First-principles data

CdSiN₂ (space group No. 33); HSE06; computed minimum vertical gap between the valence and conduction bands 3.41 eV